Calculations on MgNbFeAl (#216) with r²SCAN yield a shear modulus (Hill average) of 67.82 GPa, a Young's modulus (Hill average) of 176.9 GPa, an elastic constant C11 of 218.2 GPa, an elastic constant C12 of 117.0 GPa and an elastic constant C44 of 82.51 GPa.
Calculations on PbZn5Se6 (P3m1) with r²SCAN yield a hole mass (harmonic mean over directions) of 0.447 m_e.
With PET-OMAD-S (machine-learned potential), we obtain for Rb₃VTe₄ (#217) (remark: without LO-TO splitting) a top optical phonon of 303 cm⁻¹.
Calculations on Sc₃AlTe₆ (#148) with WC yield a calculated smallest direct gap of 0.806 eV.